Calculated properties

rhombohedral ZnCa₂SO₆ [R3̄] by LDA => conduction-band effective mass 0.60 m_0
tetragonal Fe₂MnSi [P4/mmm], parallel spin configuration by TASK => density of states N(E) averaged over approximately E_F ± 0.4 eV 0.451 states/eV per atom, degree of spin polarisation around E_F 88.66 %, highest spin magnetic moment among all atomic sites 3.379 Bohr magnetons
W2SSe3 [P3m1] by rev-vdW-DF2 => energy relative to the ordered Imm2 structure 3.455 meV atom⁻¹
hexagonal Sn₄C₂TeSe [P6̄m2] by r2SCAN => V/N 20.3 Å³ per atom